triclinic CsVSSe2 (space group P-1); PBEsol; atomic volume: 28.0 Å3/atom
monoclinic Hf3Ta4C7 (space group C2/m), neutral Ta_{Hf} (site 2 of 2), 42-atom cell; r2SCAN; avg. 1NN radial relaxation around the defect (+ outward, − inward): -0.042 angstrom; displacement d_max of the most displaced host atom: 0.043 angstrom
BaSe3 (space group Cmcm), (001) surface, 5.8 Å film; HSE06; average nearest-neighbor distance: 2.586 angstrom; vertical distance between the film's topmost and bottommost nuclei: 4.257 angstrom; shortest interatomic distance: 2.362 angstrom
tetragonal ordered Sn0.25Ge0.25Si0.5C (space group I-4); r2SCAN; theoretical density: 5.125 g/cm3; average nearest-neighbor distance: 1.937 angstrom; cell parameter a: 4.587 angstrom; unit cell dimension c: 9.101 angstrom; mean interatomic distance between germanium and its 4 nearest neighbouring atoms: 2.010 angstrom; mean interatomic distance between carbon and its 4 nearest neighbouring atoms: 1.987 angstrom